DFT results

Ni dissolved in Ta₄N₃ in I4/mmm (ordered alloy, X-rich limits defined by the elements or vacancy instability, phase diagram restricted to this compound and its elements) was studied in PBEsol on r2SCAN geometries (remark: the same calculation in r2SCAN missed its lab check), where its equilibrium activation energy of diffusion by Ta vacancies, from its most stable site (Ta-rich) equals 4.74 eV and its equilibrium activation energy of diffusion by Ta vacancies, from its most stable site (N-rich) equals 3.73 eV. Within optB86b-vdW on r2SCAN geometries, Li dissolved in TaC in Fm3̄m (Δμi ≤ 0 and vacancy E_f ≥ 0 as the only bounds on the rich limits, no limits from other compounds) (remark: the same calculation in r2SCAN missed its lab check; may not be converged with the cell's size; this route is in doubt) is found to have an equilibrium activation energy of diffusion by Ta vacancies, from its most stable site (Ta-rich) of 8.01 eV and an equilibrium activation energy of diffusion by Ta vacancies, from its most stable site (C-rich) of 7.41 eV. Ag dissolved in TaN in P6̄m2 (Δμi ≤ 0 and vacancy E_f ≥ 0 as the only bounds on the rich limits, no limits from other compounds) was studied in PBEsol on r2SCAN geometries (remark: the same calculation in r2SCAN missed its lab check), where its equilibrium activation energy of diffusion by Ta vacancies, from its most stable site (Ta-rich) equals 6.20 eV and its equilibrium activation energy of diffusion by Ta vacancies, from its most stable site (N-rich) equals 3.53 eV.